Calculated properties

Ru (P63/mmc), W-O pair (W on Ru's site and interstitial O), 96-site supercell, 1.92 Å apart, sharing no host neighbours, O beside 3 Ru by r2SCAN (remark: not checked against measurements; the interaction reaches far, so further shells and periodic images may matter) -> binding energy E$_b$ (positive values indicate an attractive interaction) 0.378 eV
molybdenum (No. 229), substitutional Al-S pair (both on Mo sites), 108-site supercell, r = 3.08 Å, lattice-site spacing 2.73 Å, no neighbours of the host in common by r2SCAN (remark: this method missed its lab check on indium's pairs in Cu and Ag; may not be converged with the k-mesh) -> binding energy E$_b$ (positive values indicate an attractive interaction) -0.157 eV
single Ru adatom on a free-standing pristine 1T-PtS$_2$ monolayer by r2SCAN+rVV10 (remark: this method missed its lab check; may not be converged; at its deepest site the atom has taken the place of one Pt, which it pushed off) -> depth of the deepest binding site below the free-atom energy (positive if bound) 3.88 eV, ΔE at the most stable site vs. bulk Ru 2.79 eV
Co (Fm-3m), Mn-N pair (Mn on Co's site and interstitial N), 108-site supercell, 3.07 Å apart, sharing 3 host neighbours, N beside 6 Co by PBEsol on rescaled r2SCAN geometries (remark: not checked against measurements) -> binding energy E$_b$ (positive values indicate an attractive interaction) 0.033 eV
metallic silver (No. 225), substitutional In-Mn pair (both on Ag sites), cell with 108 lattice sites, actual separation 5.05 Å, nominal site separation 5.03 Å, 2 mutual host neighbours by r2SCAN (remark: this method missed its lab check on indium's pairs in Cu and Ag) -> binding energy E$_b$ (positive values indicate an attractive interaction) 0.006 eV
single Cd atom on bicrystalline freestanding monolayer h-BN, 21.8° tilt boundary, 5-7 ring structure with N-N bonds by rev-vdW-DF2 on r2SCAN+rVV10 geometries (remark: the same calculation in r2SCAN+rVV10 missed its lab check) -> depth of the deepest binding site below the free-atom energy (positive if bound) 0.18 eV, transition-state energy for penetration relative to the free atom 5.22 eV, energy at the most stable site relative to an adatom on the pristine sheet -0.05 eV, transition-state energy of through-layer migration, adatom on the pristine layer as reference 5.35 eV
one Ta atom on free-standing pristine monolayer 1H-MoS2, at 6% biaxial tension by RPBE on r2SCAN+rVV10 geometries (remark: the same calculation in r2SCAN+rVV10 missed its lab check) -> depth of the deepest binding site below the free-atom energy (positive if bound) 5.37 eV
single Sr atom on suspended single-layer 1T-TiS$_2$ with one V_S in the top face by rev-vdW-DF2 on r2SCAN+rVV10 geometries (remark: the same calculation in r2SCAN+rVV10 missed its lab check) -> depth of the deepest binding site below the free-atom energy (positive if bound) 4.20 eV, transition-state energy for penetration relative to the free atom -1.19 eV, energy at the most stable site relative to an adatom on the pristine sheet 0.31 eV, transition-state energy of through-layer migration, adatom on the pristine layer as reference 3.32 eV
one Cs adatom on free-standing monolayer 1H-MoS$_2$ with three vacant S columns around one ring by rev-vdW-DF2 on r2SCAN+rVV10 geometries (remark: the same calculation in r2SCAN+rVV10 missed its lab check) -> depth of the deepest binding site below the free-atom energy (positive if bound) 3.49 eV, transition-state energy for penetration relative to the free atom 2.65 eV, energy at the most stable site relative to an adatom on the pristine sheet -1.64 eV, transition-state energy of through-layer migration, adatom on the pristine layer as reference 4.49 eV
one In adatom on freestanding perfect 1H-WSe$_2$ monolayer with the in-plane lattice expanded by 2% biaxially by RPBE on r2SCAN+rVV10 geometries (remark: the same calculation in r2SCAN+rVV10 missed its lab check) -> depth of the deepest binding site below the free-atom energy (positive if bound) 0.33 eV, transition-state energy for penetration relative to the free atom 4.52 eV
ruthenium monoaluminide (No. 221), interstitial N paired with Cu substituting for Ru, structure type: CsCl, supercell size: 108 sites by r2SCAN (remark: not checked against measurements) -> E$_{bind}$ for the most energetically favourable geometry found (positive if bound) -0.070 eV
copper (No. 225), substitutional Ti-F pair (both on Cu sites), 108-site supercell, r = 4.17 Å, lattice-site spacing 3.57 Å, no neighbours of the host in common by RPBE on rescaled r2SCAN geometries (remark: the same calculation in r2SCAN missed its lab check on indium's pairs in Cu and Ag) -> binding energy E$_b$ (positive values indicate an attractive interaction) -0.052 eV